DFT results

r2SCAN+rVV10 run on ClNiSe (space group Pmmn) finished: bulk modulus K = 37 GPa
r²SCAN run on HfRh6Sn (space group P4/mmm) finished: bulk modulus K = 231 GPa
r2SCAN+rVV10 run on AsIrLa4S2 (space group P2/m) finished: bulk modulus K = 74 GPa
r²SCAN run on Hf3N4Zr2 (space group C2/m) finished: bulk modulus K = 228 GPa
r2SCAN+rVV10 run on CaN2Sr3 (space group C2/m) finished: bulk modulus K = 29 GPa
r2SCAN+rVV10 run on Ba2MgCu3Sb4 (space group P-4m2) finished: bulk modulus K = 61 GPa
r²SCAN run on Co7Ge6Hf4 (space group Im-3m) finished: bulk modulus K = 175 GPa
r²SCAN run on TiNiAs (space group Pnma) finished: bulk modulus K = 177 GPa
r²SCAN run on Cu4SnZn8 (space group I4/mmm) finished: bulk modulus K = 102 GPa
r2SCAN+U run on MoO12P4 (space group C2/c) finished: bulk modulus K = 42 GPa
r2SCAN+rVV10 run on RhTe5Y6 (space group C2/m) finished: bulk modulus K = 54 GPa
r2SCAN+rVV10 run on MnPt3Se8 (space group R-3m) finished: bulk modulus K = 40 GPa
r²SCAN run on Cr5C2 (space group C2/c) finished: bulk modulus K = 170 GPa
r²SCAN run on Y2AsS (space group R-3m) finished: bulk modulus K = 88 GPa
r²SCAN run on MgRhIrIn (space group F-43m) finished: bulk modulus K = 170 GPa
r²SCAN run on CrMo5W4 (space group P4/mmm) finished: bulk modulus K = 290 GPa
r²SCAN run on Cu2MnS4Zr (space group I-42m) finished: bulk modulus K = 74 GPa
r²SCAN run on Ba2Ga4InPt3 (space group P-4m2) finished: bulk modulus K = 82 GPa
r²SCAN run on B6Hf2Ta (space group P6/mmm) finished: bulk modulus K = 275 GPa
r2SCAN+rVV10 run on BaGa2Se4 (space group Cccm) finished: bulk modulus K = 32 GPa
r²SCAN run on Au2Mg8Rh (space group C2/m) finished: bulk modulus K = 64 GPa
r2SCAN+rVV10 run on LiEuBi (space group Pnma) finished: bulk modulus K = 35 GPa
r²SCAN run on CaF8Sr3 (space group I4/mmm) finished: bulk modulus K = 78 GPa
r²SCAN run on CoAuZn2 (space group P4/mmm) finished: bulk modulus K = 134 GPa
r²SCAN run on AgInLa2 (space group Fm-3m) finished: bulk modulus K = 50 GPa
r²SCAN run on Co2ZnZr2 (space group Immm) finished: bulk modulus K = 141 GPa
r²SCAN run on Mg2PdCu (space group P4/mmm) finished: bulk modulus K = 88 GPa
r²SCAN run on LiAg3Ir2O6 (space group C2/m) finished: bulk modulus K = 109 GPa
r²SCAN run on Ba3Zn2Al4 (space group C2/m) finished: bulk modulus K = 36 GPa
r²SCAN run on Mn2Zn (space group I4/mmm) finished: bulk modulus K = 82 GPa
r²SCAN run on AgSc4Zn3 (space group P4/mmm) finished: bulk modulus K = 84 GPa
r2SCAN+rVV10 run on C10H18AgN3O6 (space group P-1) finished: bulk modulus K = 18 GPa